dibarium silicide (No. 225), -1.5% biaxial strain parallel to (001)
functional: DFT (PBE)
strain energy Es: 3.299 meV/atom
direction-averaged in-plane stress σip (positive for tension): -0.858 GPa

rutile niobium dioxide (No. 136), at p = 8 GPa
functional: DFT (PBE)
D(E) averaged from about 0.2 eV below to about 0.2 eV above EF: 0.510 states/eV per atom

HgSnCO (No. 160), sheared by +5.4% between the [11̄00] and [0001] axes
functional: r2SCAN meta-GGA
strain energy Es: 5.433 meV/atom
shear stress component: 1.756 GPa

MnFePtNi₉ (No. 99)
functional: DFT (PBE)
D(E) averaged from about 0.4 eV below to about 0.4 eV above EF: 1.107 states/eV per atom
spin polarization ratio near the Fermi energy: -36.94 %
largest single-site spin moment (m_max): 3.251 μ_B